DFT results

Compound & Space group & Functional & Volume per atom [Å³ per atom] \\
\hline
Li6SiWTe8 & P-42m & r²SCAN+rVV10 & 34 \\